fluorinated α-Al₂O₃ (0001) surface with an F coverage of 15.3 nm⁻², top Al atom (originally bonded to 3 O and 3 F) carrying 2 OH (the surface has 2 F fewer), 1.37 nm² cell
functional: r2SCAN+rVV10
Bader partial charge on the aluminum atom: 2.61 e
total net charge on the ligands (Bader): -1.69 e
displacement of the Al atom away from the surface: 0.05 Å
length of the shortest bond between Al and a surface atom: 1.77 Å
remaining back-bond count of the Al atom to the surface: 4

α-AlF₃(011̄2), five-coordinated site, top Al atom (originally bonded to 5 F) carrying 3 Cl (the surface has 3 F fewer), 1.92 nm² cell
functional: r2SCAN+rVV10
remark: a state may be metastable
Bader partial charge on the aluminum atom: 2.55 e
total net charge on the ligands (Bader): -2.41 e
displacement of the Al atom away from the surface: 2.41 Å
length of the shortest bond between Al and a surface atom: 1.76 Å
remaining back-bond count of the Al atom to the surface: 2